BaAl₂Zn₂ (I4/mmm, tetragonal)
functional: DFT-r2SCAN
softest optical mode frequency at q = 0 (negative if unstable): 106.3 cm-1

MgCdGe₂As₄ (I4̄, tetragonal), +2% uniaxial deformation along [100]
functional: DFT-r2SCAN
softest optical mode frequency at q = 0 (negative if unstable): 59.21 cm-1

Rh2Cu3 (I4/mmm), at 16 GPa
functional: DFT-HSE06
softest optical mode frequency at q = 0 (negative if unstable): 105.5 cm-1

SnGeSiO₆ (P312, trigonal), -3% (0001) biaxial strain
functional: SevenNet-l3i5 (machine-learned potential)
softest optical mode frequency at q = 0 (negative if unstable): 218.7 cm-1

dicobalt nitride (Pnnm, orthorhombic), +5.4% [001]/[100] shear strain
functional: PET-OMAD-S (machine-learned potential)
softest optical mode frequency at q = 0 (negative if unstable): 120.2 cm-1

WSi (P4/nmm, tetragonal), +2% uniaxial deformation along [100]
functional: DFT (LDA)
softest optical mode frequency at q = 0 (negative if unstable): 168.4 cm-1

PbRuTeO6 (P312), at 5 GPa
functional: DFT-r2SCAN
softest optical mode frequency at q = 0 (negative if unstable): 90.09 cm-1

In₂Au₂Pd (P3̄m1, trigonal)
functional: DFT-PBEsol
softest optical mode frequency at q = 0 (negative if unstable): 48.26 cm-1